HfSnGe2O8 [I-4], -1.6% uniaxial strain along [001] / SevenNet-l3i5 (machine-learned potential) / strain energy 1.605 meV/atom / uniaxial stress (tension positive) -3.051 GPa
SbInNi2O6 [R3], +2% biaxial strain in the (0001) plane / SevenNet-l3i5 (machine-learned potential) / strain energy 7.979 meV/atom / mean in-plane stress (negative in compression) 5.510 GPa
NaPO3 [R-3c], -3% biaxial strain in the (0001) plane / r2SCAN (remark: doubtful) / strain energy 7.907 meV/atom
MnFe2 [C2/m], +1.2% uniaxial strain along [001] / MEAM (force field) / strain energy 0.649 meV/atom / uniaxial stress (tension positive) 1.424 GPa
La5YO9 [P3m1], -1.5% biaxial strain in the (11-20) plane / MACE-MPA-0 (machine-learned potential) / strain energy 2.946 meV/atom / mean in-plane stress (negative in compression) -1.981 GPa
GeSb2Se4, nanosheet, -2% biaxial strain in its plane / rev-vdW-DF2 / strain energy 6.639 meV/atom / mean in-plane stress (σxx + σyy)/2 (negative in compression) -2.722 N/m
MgZnTe2 [P3m1], +4.5% biaxial strain in the (11-20) plane, other dimensions held / CHGNet 0.3.0 (machine-learned potential) / strain energy 31.98 meV/atom / mean in-plane stress (negative in compression) 3.227 GPa
ZrPtS4 [P2/m], -4.5% biaxial strain in the (100) plane, other dimensions held / PBE+D3(BJ) / strain energy 42.81 meV/atom / mean in-plane stress (negative in compression) -8.463 GPa
AlB5N6 [P-62m], -1.5% uniaxial strain along [1-100] / PET-MAD-S 1.6+D3(BJ) (machine-learned potential) / strain energy 4.811 meV/atom / uniaxial stress (tension positive) -10.74 GPa
Zn3STe2 [Cm], +1.5% biaxial strain in the (010) plane / PET-OMat-S (machine-learned potential) / strain energy 3.472 meV/atom / mean in-plane stress (negative in compression) 1.380 GPa
FeCoPtNi [Pmmm], +4.5% shear strain between [010] and [100] / EAM (force field) / strain energy 6.886 meV/atom / τ_shear 4.213 GPa
rock-salt indium mononitride [Fm-3m], +2.4% biaxial strain in the (001) plane, other dimensions held / PBEsol / strain energy 15.91 meV/atom / mean in-plane stress (negative in compression) 8.364 GPa
Pb8Cd2S5Te5 [Cm], +2% uniaxial strain along [100], other dimensions held / PBE / strain energy 1.908 meV/atom / uniaxial stress (tension positive) 0.993 GPa
K3TaNb2O9 [P4/mmm], +3.38% shear strain between [001] and [110] / SevenNet-0 (machine-learned potential) / strain energy 0.873 meV/atom / τ_shear 2.752 GPa
In2Ga4PAs5 [Pm], +1.6% biaxial strain in the (001) plane / PBE / strain energy 4.792 meV/atom / mean in-plane stress (negative in compression) 1.925 GPa
Sr2ZnBi2 [Ibam], +2.4% uniaxial strain along [001], other dimensions held / PBE / strain energy 2.896 meV/atom / uniaxial stress (tension positive) 1.151 GPa
GeSi2O6 [C222], -1% uniaxial strain along [100] / PET-OMat-S+D3(BJ) (machine-learned potential) / strain energy 0.516 meV/atom / uniaxial stress (tension positive) -1.172 GPa
CsPbBr2Cl [P4/mmm], -2% biaxial strain in the (110) plane / PET-MAD-S 1.6 (machine-learned potential) / strain energy 3.640 meV/atom / mean in-plane stress (negative in compression) -0.754 GPa
Ge2SSe [Pmc2_1], -1.5% biaxial strain in the (001) plane / rev-vdW-DF2 / strain energy 3.521 meV/atom / mean in-plane stress (negative in compression) -1.672 GPa
CaH2O2, nanosheet, +3% biaxial strain in its plane / revPBE+D3(BJ) / strain energy 6.783 meV/atom / mean in-plane stress (σxx + σyy)/2 (negative in compression) 1.596 N/m
MnFe2CoNi8 [Pmm2], -1.2% uniaxial strain along [010] / PET-OMat-S (machine-learned potential) / strain energy 0.752 meV/atom / uniaxial stress (tension positive) -1.798 GPa
Zn2SnGeO6 [R3], +1.2% biaxial strain in the (0001) plane / optB88-vdW / strain energy 3.562 meV/atom / mean in-plane stress (negative in compression) 4.091 GPa
Li7NbO6 [R3], -1% biaxial strain in the (0001) plane / PET-OMat-S (machine-learned potential) / strain energy 1.065 meV/atom / mean in-plane stress (negative in compression) -1.822 GPa
MnFeNi6 [P4/mmm], +1.6% biaxial strain in the (001) plane / MEAM (force field) / strain energy 4.264 meV/atom / mean in-plane stress (negative in compression) 3.696 GPa
wurtzite copper monochloride [P6_3mc], -1% uniaxial strain along [1-100] / PW91 / strain energy 0.200 meV/atom / uniaxial stress (tension positive) -0.286 GPa
TaNb7N8 [Fmm2], -3% uniaxial strain along [001] / PET-MAD-S 1.6 (machine-learned potential) / strain energy 14.09 meV/atom / uniaxial stress (tension positive) -14.11 GPa
galena (lead monosulfide) [Fm-3m], +1.2% shear strain between [001] and [110] / r2SCAN+SOC / strain energy 0.241 meV/atom / τ_shear 0.241 GPa
SnSi2Ge3 [P3m1], -1.5% uniaxial strain along [1-100], other dimensions held / PBEsol / strain energy 2.319 meV/atom / uniaxial stress (tension positive) -2.010 GPa
In2GaAlO6 [Cm], +2.4% uniaxial strain along [100], other dimensions held / PBE / strain energy 3.416 meV/atom / uniaxial stress (tension positive) 4.056 GPa
WSiC2 [Cm], +1% uniaxial strain along [100] / PBEsol / strain energy 1.105 meV/atom / uniaxial stress (tension positive) 3.192 GPa
Be4La2YScO10 [P1], -3% uniaxial strain along [001], other dimensions held / PET-OMat-S (machine-learned potential) / strain energy 4.957 meV/atom / uniaxial stress (tension positive) -4.704 GPa
CuBiOTe [P4/nmm], -1% biaxial strain in the (001) plane / PBE / strain energy 1.626 meV/atom / mean in-plane stress (negative in compression) -1.210 GPa